- amorphous Al₂O₃ surface bearing 7.2 OH groups per nm², HfCl4 adsorbed on a full inhibitor layer of acetic acid (bound by AcOH + OH* → C2H3O2* + H2O; 5.4 per nm²), 1.11 nm² cell, gas at 10 Pa: transition-state theory on rev-vdW-DF2//r2SCAN+rVV10 (remark: not checked against measurements; one patch of a glass that a learned potential made; the reference layer relaxed to a lower form; the slab has a lower form; with estimated vibrations) log10 θ_mol,eq (fractional, non-reactive) at 250 °C -1.0
- methylated a-SiO₂ representing SiOCH, with surface densities of 2.8 nm⁻² for Si-CH₃ and 1.4 nm⁻² for OH, RuO4 adsorbed on a full inhibitor layer of butanoic acid (bound by nPrCOOH + OH* → C4H7O2* + H2O; 0.7 per nm²), 1.45 nm² cell, gas at 10 Pa: transition-state theory on optB88-vdW//r2SCAN+rVV10 (remark: not checked against measurements; one patch of a glass that a learned potential made; the slab may have a lower form; with estimated vibrations) log10 θ_mol,eq (fractional, non-reactive) at 250 °C -7.9
- bare W(110), HfCl4 adsorbed on a full inhibitor layer of bis(dimethylamino)dimethylsilane (bound by SiMe2(NMe2)2 → SiC4H12N* + C2H6N*; 1.3 per nm²), 1.48 nm² cell, gas at 10 Pa: transition-state theory on optB88-vdW//r2SCAN+rVV10 (remark: not checked against measurements; it binds more strongly between the inhibitors; rates may be too high at low temperature; with estimated vibrations) log10 θ_mol,eq (fractional, non-reactive) at 250 °C -8.4
- pristine Ru(0001), (1-ethyl-1,4-cyclohexadiene)(ethylbenzene)ruthenium adsorbed on a full inhibitor layer of butanal (bound by butanal → C4H7O* + ½ H2; 3.8 per nm²), 1.57 nm² cell, gas at 10 Pa: transition-state theory on optB88-vdW//r2SCAN+rVV10 (remark: not checked against measurements; with estimated vibrations) log10 θ_mol,eq (fractional, non-reactive) at 250 °C -5.6
- a-Si₃N₄ with an areal density of 4.3 per nm² for NH₂ and 4.3 per nm² for NH, RuO4 adsorbed on a full inhibitor layer of methanesulfonic acid (bound by MeSO3H + NH2* → CH3SO3* + NH3; 3.4 per nm²), less one molecule per cell,, 1.16 nm² cell, gas at 10 Pa: transition-state theory on rev-vdW-DF2//r2SCAN+rVV10 (remark: not checked against measurements; one patch of a glass that a learned potential made; the slab has a lower form; with estimated vibrations) log10 θ_mol,eq (fractional, non-reactive) at 250 °C -6.7
- TiN (100), bare, tricarbonyl(trimethylenemethane)ruthenium adsorbed on a full inhibitor layer of trimethoxy(propyl)silane (bound by Si(nPr)(OMe)3 → SiC5H13O2* + CH3O*; 1.7 per nm²), 1.78 nm² cell, gas at 10 Pa: transition-state theory on rev-vdW-DF2//r2SCAN+rVV10 (remark: not checked against measurements; its electronic state is in doubt; with estimated vibrations) log10 θ_mol,eq (fractional, non-reactive) at 250 °C -10.3